First-principles data

1. bilayer GaSe (parallel, AbbA BccB → AbbA CaaC sliding), under a vertical pressure of 1 GPa, sites lettered from the bottom, anions in capitals: LDA (remark: not checked against measurements) monolayer C11^2D 80.8 N/m, monolayer C12^2D 19.1 N/m
2. acetic acid adsorbed on fluorinated α-Al2O3(1-102), with 8.2 terminal F and 8.2 bridging F per nm², coverage 0.82 per nm², intact: ωB97M-V//r2SCAN+rVV10 (remark: not checked against measurements; the surface is metastable, as it has a lower form; a bond of the surface opens) adsorption energy, defined as E(adsorbate/surface) − E(surface) − E(free adsorbate) -2.48 eV
3. Si0.5Ge0.5(001)/SiO2 interface with Si0.5Ge0.5 pseudomorphically strained to Si, Si dangling bond (backed by two Si and one Ge, a centre of the Pb family) with added OH near the interface, 0.9 Å into the Si0.5Ge0.5 from interface 1: HSE06 (remark: one site in one model; shallow levels aren't counted; a lower structure may be missing; includes a wider rearrangement of the stack) thermodynamically stable charge state for all Fermi levels in the Si0.5Ge0.5 gap 0.00 e
4. 2H-WSe2 (P63/mmc), P on Se's site next to Re on W's site, 2H polytype, at the measured lattice, charge 0, atom: P with 1 Re at 2.42 Å and 2 W at 2.43 Å, part of the defect: r2SCAN ΔSCF (remark: such values missed their lab check, which had only other elements) P 2p core-level shift with respect to P_Se in the -1 charge state 0.65 eV, initial-state P 2p binding-energy shift with respect to the P_Se defect with charge -1 0.65 eV, final-state relaxation contribution to the P 2p BE shift (reference: P on the Se sublattice at charge -1) 0.00 eV
5. amorphous indium-zinc oxide (2:1 In:Zn), H atom (neighbours In at 1.91 Å (which has 3 O), Zn at 1.99 Å (4 O), Zn at 2.07 Å (4 O); nearest O at 2.47 and 2.48 Å) at an O vacancy with one H 3.6 Å away (charge 0; as H on metal; the missing O was bonded to 3 In; the metals nearest to the vacant site are In at 2.0 Å, In at 2.0 Å, In at 2.7 Å, In at 3.4 Å and In at 3.5 Å): HSE06 on r2SCAN geometries (remark: a learned potential made the glass; it may ionize in a larger cell; this form is never the stable one in HSE06) l = 0 component of the spin population in the atom's PAW augmentation sphere 0.012 electrons
6. gas-phase reaction GeCl2(CO)⁻ (weakly bound complex) → GeCl(CO)⁻ + Cl: ωB97M-V//ωB97X-D3(BJ) (remark: not checked against measurements) dissociation energy at 0 K 3.80 eV
7. a single Co adatom on Pt(111) with a quarter monolayer of C: transition-state theory on r2SCAN+rVV10 (remark: not checked against measurements; the added element's arrangement is assumed) hopping rate per path in the easiest direction at 25 °C 1200 s⁻¹, hopping rate per path in the easiest direction at 100 °C 99000 s⁻¹, hopping rate per path in the easiest direction at 250 °C 1.5e+07 s⁻¹, hopping rate per path in the easiest direction at 400 °C 2.3e+08 s⁻¹
8. amorphous indium-gallium oxide (1:5 In:Ga), Ga atom (neighbours O at 1.89, 1.91, 1.93, 1.99 and 2.09 Å; nearest metal Ga at 2.94 Å; 4.52 Å from the defect) at an O vacancy holding one H (charge 0; as H on metal; the missing O was bonded to 3 Ga; nearest metals Ga at 1.8 Å, Ga at 2.1 Å, Ga at 2.1 Å, In at 3.2 Å and Ga at 3.4 Å): HSE06 on r2SCAN geometries (remark: not checked against measurements; a learned potential made the glass; it may ionize in a larger cell; this method's Ga and In couplings were 30 to 70% too small in two measured radicals; the isotropic part lacks core polarization; this form is never the stable one in HSE06) isotropic ⁶⁹Ga hyperfine interaction A_iso 126 MHz, smallest-magnitude principal value of the ⁶⁹Ga hyperfine tensor 123 MHz, intermediate-magnitude ⁶⁹Ga A-tensor principal component 123 MHz, principal ⁶⁹Ga hyperfine coupling constant of largest magnitude 133 MHz